Calculated properties

Calculations on orthorhombic BiAsS3 (space group Pnma) with r2SCAN+rVV10 yield a magnetic moment per atom of 0.00 μ_B/atom.
With r2SCAN meta-GGA, we obtain for orthorhombic TiMo2N4 (space group Pbcn) a magnetic moment per atom of 0.00 μ_B/atom.
With r2SCAN meta-GGA, we obtain for orthorhombic CaGaSb2 (space group Pbam) a magnetic moment per atom of 0.00 μ_B/atom.
Calculations on monoclinic CrHfNSe2 (space group P2_1/m) with r2SCAN+rVV10 (remark: the magnetic order is undecided) yield a magnetic moment per atom of 0.60 μ_B/atom.